Simulation summary

Task: estimate the r2SCAN result for Nb5Ge2Sb [I4/mcm].
Answer: free-carrier plasma energy without interband screening 4.22 eV, lowest of the three principal unscreened plasma energies 4.01 eV, lowest-energy plasmon 19.83 eV, αs (opaque sample) 42 %, daylight transmittance of a 10 nm film 26 % and hyperbolic window width 0.00 eV

Q: What does r2SCAN give for CrB-type LuGa?
A: The mean atomic volume is 22.0 Å³/atom.

Task: estimate the r²SCAN+U result for MnAl2TeO8 [Cmmm].
Answer: manganese electric field gradient (Vzz) -7.67 ×10²¹ V/m², Mn quadrupolar asymmetry parameter ηQ 0.16, magnitude of CQ(Mn) 61.2 MHz, highest-frequency Mn NQR line 18.3 MHz, aluminum electric field gradient (Vzz) 2.00 ×10²¹ V/m² and Al quadrupolar asymmetry parameter ηQ 0.50

Q: What does r2SCAN give for Au3SiBi [Pmn2_1, No. 31]?
A: The mean atomic volume is 21.7 Å³/atom.

Task: estimate the r2SCAN result for La2ZrIr3Ge4 [P-4m2, No. 115].
Answer: mean Bader atomic volume of lanthanum 21.0 Å3, mean Bader atomic volume of zirconium 15.1 Å3, mean Bader atomic volume of iridium 24.0 Å3 and mean Bader atomic volume of germanium 17.4 Å3

Q: What does r2SCAN give for LaNi2Al5 [Immm, No. 71]?
A: The incompressibility is 102 GPa.

Task: estimate the r2SCAN result for YHfCu4 [P4/mmm, No. 123].
Answer: shear modulus 42.7 GPa, Young modulus 114 GPa, ν 0.33, density ρ 8.97 g cm⁻³, bulk modulus −V(∂P/∂V) 113 GPa and universal anisotropy index (5G_V/GR + KV/KR − 6) 1.3

Q: What does r²SCAN+rVV10 give for Sr2OIF [Cmme, No. 67]?
A: The stiffness coefficient c11 is 81.9 GPa, the stiffness coefficient c12 is 17.0 GPa, the stiffness coefficient c13 is 21.2 GPa, the stiffness coefficient c22 is 42.7 GPa, the stiffness coefficient c23 is 17.1 GPa and the stiffness coefficient c33 is 74.1 GPa.

Task: estimate the r2SCAN result for Y2CuSi3 [Fmmm, No. 69].
Answer: imaginary dielectric function ε2 (interband only) at 3 eV 13 and imaginary dielectric function ε2 (interband only) at 5 eV 9.5

Q: What does r2SCAN give for Sc2PtAu [Fm-3m]?
A: The plasma energy is 6.22 eV, the root mean square (RMS) electron velocity on the Fermi surface is 6.76 ×10⁵ m/s and the product of resistivity and mean free path is 8.83 ×10⁻¹⁶ Ω m².

Q: What does r2SCAN give for MgZr2Cu2 [P4/mbm, No. 127]?
A: The mean atomic volume is 18.1 Å³/atom.

Q: What does HSE06 give for Ba2LaInTe5 [Cmc2_1, No. 36]?
A: The theoretical direct gap Eg^dir is 1.33 eV, the theoretical band gap in the presence of spin-orbit coupling is 1.09 eV and the theoretical direct band gap with SOC is 1.09 eV.

Task: estimate the r2SCAN result for ScCuGa [P-62m, No. 189].
Answer: electronic DOS at the Fermi energy 0.32 per eV per atom

Q: What does r²SCAN+U give for K2PtNp3O12 [R-3m, No. 166]?
A: The mean atomic volume is 17.3 Å³/atom.

Q: What does HSE06 give for C6H2CaO4S [Pbcm]?
A: The theoretical direct gap Eg^dir is 3.69 eV and the theoretical band gap in the presence of spin-orbit coupling is 3.67 eV.

Task: estimate the r²SCAN+U result for RbMgPuBr6 [P-31c, No. 163].
Answer: on-site magnetic moment m_Pu 4.81 Bohr magnetons

Q: What does r2SCAN give for Mg3In2Sn [P4/mmm, No. 123]?
A: The worst-axis ρ0λ is 11.8 ×10⁻¹⁶ Ω m².

Task: estimate the r²SCAN+rVV10 result for CsScInTe3 [P21/m].
Answer: electron occupation of the 5p subshell per cesium atom 6.0, band center ε_5p − EF of occupied Cs states -8.90 eV, electron occupation of the 3d subshell per scandium atom 1.7, band center ε_3d − EF of occupied Sc states -1.98 eV, electron occupation of the 5s subshell per indium atom 1.2 and band center ε_5s − EF of occupied In states -4.99 eV

Q: What does r²SCAN+U give for Cs2PuI4Br2 [C2/m, No. 12]?
A: The magnitude of CQ(I) is 331 MHz, the highest-frequency I NQR line is 98.1 MHz, the bromine electric field gradient (Vzz) is 10.2 ×10²¹ V/m², the Br quadrupolar asymmetry parameter ηQ is 0.23, the magnitude of CQ(Br) is 75.8 MHz and the highest-frequency Br NQR line is 38.2 MHz.

Task: estimate the r2SCAN result for Y6Ir5Au [Cmmm, No. 65].
Answer: magnetization M 0.07 μB per atom

Task: estimate the r2SCAN result for La2Mn3RhP4 [P-4m2, No. 115].
Answer: lanthanum electric field gradient (Vzz) -0.97 ×10²¹ V/m², La quadrupolar asymmetry parameter ηQ 0.98, magnitude of CQ(La) 4.82 MHz, highest-frequency La NQR line 0.927 MHz, rhodium electric field gradient (Vzz) 5.80 ×10²¹ V/m² and Rh quadrupolar asymmetry parameter ηQ 0.00

Q: What does r2SCAN give for NaH2AsO4·H2O [P2_12_12_1, No. 19]?
A: The theoretical E_gap is 4.86 eV.

Q: What does r²SCAN+SOC give for Ba2Mg7F18 [P-1, No. 2]?
A: The SOC-induced valence-band spin splitting is 0.00 meV, the spin-splitting coefficient αVB is 0.00 eV Å, the CB spin splitting is 0.00 meV and the spin-splitting coefficient α for conduction electrons is 0.00 eV Å.

Q: What does r2SCAN give for CuTiF6 [P-1]?
A: The B/G is 0.95, the longitudinal elastic wave velocity (vl) is 3.91 km s⁻¹, the sound velocity vT (shear mode) is 2.59 km s⁻¹, the mean acoustic wave velocity is 2.83 km s⁻¹, the Debye temperature TD is 362 K and the minimum lattice contribution to the thermal conductivity is 0.93 W/(m K).

Task: estimate the r²SCAN shifted to the HSE06 gap result for Li2InRhO4 [P2/m, No. 10].
Answer: long-wavelength limit of the optical refractive index n∞ 2.12, ε∞ 4.49, refractive index at 589 nm 2.18, zero-frequency electronic birefringence Δn(0) 0.174, birefringence at 589 nm 0.201 and Abbe value 24

Q: What does r2SCAN give for K2Sb(SO4)F3 [P2_12_12_1, No. 19]?
A: The average K Bader charge is 0.91 e, the average Sb Bader charge is 2.17 e, the average S Bader charge is 4.04 e, the average O Bader charge is -1.43 e and the average F Bader charge is -0.77 e.

Q: What does r2SCAN give for Pd4CuSn [C2/m, No. 12]?
A: The electron occupation of the 5p subshell per tin atom is 2.6 and the band center ε_5p − EF of occupied Sn states is -4.22 eV.

Q: What does r2SCAN give for MgCuAl4 [Cmcm, No. 63]?
A: The incompressibility is 85 GPa.

Task: estimate the r²SCAN+rVV10 result for C19H10O3 [P-1].
Answer: effective electron mass at 2° to the a direction 4.4 mₑ and effective electron mass at 3° to the c direction 8.8 mₑ

Q: What does r2SCAN give for Ca3LaAu2 [Pmc2_1, No. 26]?
A: The shear modulus is 12.8 GPa, the Young modulus is 34.0 GPa, the ν is 0.33, the density ρ is 5.97 g cm⁻³, the bulk modulus −V(∂P/∂V) is 32.1 GPa and the universal anisotropy index (5G_V/GR + KV/KR − 6) is 1.3.

Q: What does r2SCAN give for Mg2AgAu4Al [R-3m, No. 166]?
A: The formation energy from the elements is -0.45 eV/atom.

Task: estimate the r²SCAN+rVV10 result for C6H8Cl2N4O8 [P2_1/c, No. 14].
Answer: conduction-band effective mass 15.00 mₑ